With r2SCAN+rVV10 with HSE06 band edges, we obtain for P41212 TeO2(110) on Fm-3m Mg2Ge(111) an E_v(TeO2) - E_v(Mg2Ge) of -2.25 eV and an E_c(TeO2) - E_c(Mg2Ge) of 1.45 eV.
Calculations on a film of hafnium diboride on gallium nitride (000-1) with r2SCAN with HSE06 band edges (remark: this method failed its lab check) yield a barrier height Φ_Bn of 2.69 eV and a barrier height Φ_Bp of 0.47 eV.
Calculations on Pm-3m PrMg(100) on P42/nmc HfO2(001) with r2SCAN+rVV10 with HSE06 band edges (remark: this method failed a lab check: a barrier's change between two metals on one substrate; 4f levels left out) yield a barrier height Φ_Bn of 1.31 eV and a barrier height Φ_Bp of 5.00 eV.
Calculations on interfacial O occupying the N site in the TiN(111)/GaN(10-10) junction (at a coverage of 3.03 × 10¹⁴ atoms cm⁻²) with hybrid DFT (HSE06) (remark: a lone dopant may differ; an idealized interface; the same calculation in r2SCAN failed its lab check on Si and Ge) yield a change in the conduction-band Schottky barrier with dopant segregation (doped − undoped) of -0.08 eV.
With DFT (r2SCAN), we obtain for hafnium silicate with a MgTa metal gate (remark: a learned potential made the glass) a vacuum work function of the separated metal slab of 3.269 eV and an unrelaxed work of separation of 1.556 J m⁻².
Calculations on a film of PdIn on AlGaN2 (10-10) with DFT (r2SCAN) yield an interfacial energy per unit area (γ_int) of 1.71 J m⁻².
With r2SCAN+rVV10 with HSE06 band edges, we obtain for molybdenum dioxide (001) (P4_2/mnm) on Zr3GeO8 (001) (I-42m) (remark: this method failed a lab check: a barrier's change between two metals on one substrate) a barrier height Φ_Bn of 2.32 eV and a barrier height Φ_Bp of 3.40 eV.
Calculations on LaZn5 (0001) (P6/mmm) on RuAl2 (001) (Fddd) with r2SCAN+rVV10 with HSE06 band edges (remark: this method failed a lab check: a barrier's change between two metals on one substrate) yield a barrier height Φ_Bn of 0.73 eV and a barrier height Φ_Bp of -0.14 eV.
Calculations on alumina with a crystalline palladium metal gate, interfacial oxygen 7 nm⁻² with DFT (r2SCAN) (remark: a learned potential made the glass; this method failed its lab check) yield an effective metal work function of 6.782 eV.
With dielectric-dependent PBE0, we obtain for the Nb0.7Si0.3O2.35/InAlAs2 interface (remark: a learned potential made the glass; this method failed its lab check) a calculated forbidden gap width of the dielectric of 5.713 eV.
Calculations on the cobalt monosilicide (100) (P2_13)/lanthanum bismuthide (100) (Fm-3m) interface with r2SCAN+rVV10 yield a work of separation of 1.77 J m⁻², a minimum interfacial distance of 2.46 Å and a contact potential difference of 0.82 eV.
With DFT (r2SCAN), we obtain for a film of Nb4N5 on AlGaN2 (0001) an interfacial energy per unit area (γ_int) of 1.08 J m⁻².